Simulation summary

Ca2BiH (P4/nmm) by DFT-r2SCAN -> calculated band-gap energy 0.67 eV
Na<sub>2</sub>TiCl<sub>6</sub> (R-3) by DFT-HSE06 -> calculated band-gap energy 3.47 eV
KTeOF<sub>3</sub> (P2<sub>1</sub>) by DFT-HSE06 -> calculated band-gap energy 5.92 eV
Li5S2Cl (P21/c) by DFT-HSE06 -> calculated band-gap energy 4.76 eV
Cs<sub>4</sub>CdU<sub>3</sub>O<sub>12</sub> (Im-3m) by DFT-r2SCAN -> calculated band-gap energy 2.10 eV
Cs<sub>6</sub>Au<sub>2</sub>ClF<sub>3</sub> (C2/m) by r2SCAN+rVV10 -> calculated band-gap energy 1.84 eV
La<sub>3</sub>Tc<sub>2</sub>O<sub>10</sub> (C2/m) by DFT-HSE06 -> calculated band-gap energy 1.04 eV
tetragonal SiS2 (I-42d) by DFT-HSE06 -> calculated band-gap energy 4.20 eV